Computed values

Na3Ba3AsSb2 (space group P-62m), (10-10) face, slab thickness = 7.2 Å / r2SCAN meta-GGA / electron affinity 2.3 eV
Ag2CdSiS3Te (space group Cm), (010) face, slab thickness = 15.7 Å / optB88-vdW / electron affinity 4.3 eV
Mg2Cd2S3Se (space group Cm), (010) face, slab thickness = 10.3 Å / HSE06 hybrid DFT / electron affinity 3.5 eV
strontium tungsten oxide (space group Cmc2_1), (110) face, slab thickness = 3.7 Å / DFT (PBEsol) / electron affinity 1.7 eV